DFT results

Within PBEsol, the (001) surface plane of Nb2N3 (P-4m2, no. 115) is found to have an E_surf of 1.5 J m⁻².
Ba2PtSi2O7 (P-42_1m, no. 113) was studied in G0W0@r2SCAN, where its computed electronic energy gap Eg in the G0W0 approximation equals 4.36 eV.